AgCuCl2 [P3m1], (11-20) surface, 7.9 Å film | r2SCAN (remark: doubtful: it includes the strain energy of another functional's geometry) | E_surf: 0.1 J/m^2
trigonal Al1 As1 In2 P2 [P3m1], (11-20) surface plane, 4.2 Å film | PET-OMat-S (machine-learned potential) | E_surf: 0.5 J/m^2